First-principles data

When tetragonal MoCoNiCu (I-4m2, no. 119) is calculated with PET-OMat-S (machine-learned potential), the arithmetic mean of the Voigt and Reuss shear moduli is 71.85 GPa, the Hill Young's modulus E_H is 193.8 GPa, the elastic stiffness c11 is 261.7 GPa, the elastic stiffness c12 is 201.4 GPa, the elastic stiffness c13 is 174.6 GPa and the elastic stiffness c33 is 294.7 GPa.